Ge2 Sb1 Sc1 Se5 (space group P3m1) was studied in DFT-HSE06 (remark: doubtful: it includes the strain energy of another functional's geometry), where its formation energy equals -0.63 eV per atom.
Within DFT-PBEsol, Br3 Cd1 Cl3 Rb1 Y1 (space group P1) is found to have a shear modulus (Hill average) of 4.88 GPa, a Young's modulus (Hill average) of 13.02 GPa, a highest zone-centre vibration of the computed cell of 256.8 cm⁻¹, an energy of mixing from RbCdYBr6 and RbCdYCl6 in the P312 structure of -0.979 meV/atom, a Poisson's ratio (Hill average) of 0.333 and a longitudinal speed of sound in a polycrystal of 2.396 km/s.